Formula & Symmetry & System & Functional & Result \\
\hline
tetragonal Mg3Ag4Al & I4/mmm & Au-on-Mg substitution (AuMg) (14-fold site), dopant: Au, 3.7% & DFT-HSE06 & density of states within about 0.4 eV of the Fermi energy 0.195 states/eV per atom \\
monoclinic Sr3PdCu & P21/m & - & DFT-PBEsol & formation enthalpy -0.23 eV per atom \\
monoclinic Ba2Hf2ZrO8 & C2/m & - & DFT-HSE06 & calculated band gap Eg 5.66 eV \\
tetragonal PtNiGe & P4/nmm & neutral antisite Ni on the Ge sublattice (NiGe), 24-atom supercell & AM05+SOC & density of states within about 0.4 eV of the Fermi energy 0.575 states/eV per atom; net spin magnetisation per cell 1.433 Bohr magnetons; largest atomic spin magnetic moment 0.646 Bohr magnetons; magnitude of the largest atomic orbital magnetic moment 0.057 Bohr magnetons \\
monoclinic La2NSeF & C2/m & (010) slab, 8.1 Å thick film & DFT-HSE06 & E_surf 0.77 J m-2 \\
MoNi6Zn & P4/mmm & - & PET-OMat-S (machine-learned potential) & mean atomic volume 11.6 Å³ per atom \\
orthorhombic AlSiP3 & Pnma & As-on-P substitution (AsP) (2-fold site), substituted fraction x = 1/24 & DFT-HSE06 & calculated largest energy gap near the Fermi level 0.823 eV; calculated HOMO-LUMO gap 0.823 eV \\
orthorhombic Sc3Se2 & Pnma & W-on-Sc substitution (WSc) (site 2 of 3), substituted fraction x = 1/24 & MACE-MPA-0 (machine-learned potential) & substitution energy E_sub 3.02 eV \\